Calculated properties

We ran r2SCAN on Y5Ir2Pb in I4/mcm and found that its hydrostatic bulk modulus is 63.5 GPa.
We ran r2SCAN on NaClO2 in C2/c and found that its hydrostatic bulk modulus is 24.6 GPa.